First-principles data

freestanding (111)-oriented HfO$_{2}$ thin film 5 cation layers thick, cut from the ferroelectric orthorhombic Pca2_1 phase, polar axis: c, in-plane lattice: relaxed, reference area: as cut, adsorbates: none
functional: PBEsol on r2SCAN+rVV10 geometries
remark: not checked against measurements
E$_{rel}$ of the parent crystal (reference: bulk monoclinic P21/c): 60.0 meV per cation
vacuum-level shift on going from the negatively to the positively polarised face: -2.18 eV

M-phase (P21/c) Hf$_{0.5}$Zr$_{0.5}$O$_{2}$ (001) film with 2 layers of metal ions and vacuum on both sides, alternating Hf and Zr planes, bare surfaces
functional: one-shot HSE06 on r2SCAN+rVV10 orbitals and geometries
remark: not checked against measurements
E$_{rel}$ of the parent crystal (reference: bulk monoclinic P21/c): 0.1 meV per cation

a free-standing (101) film of 8 cation layers cut from polar orthorhombic (Pca21) ZrO2, polar axis c, with 2 × (F⁻ added on the positive face and O replaced by F on the negative face) per 37 Å² cell
functional: r2SCAN+rVV10
remark: not checked against measurements
E$_{rel}$ of the parent crystal (reference: bulk monoclinic P21/c): 34.8 meV per cation
vacuum-level shift on going from the negatively to the positively polarised face: 1.77 eV
ionisation potential shift relative to the clean slab (measured from the bulk valence band maximum, averaged over the two faces): -0.01 eV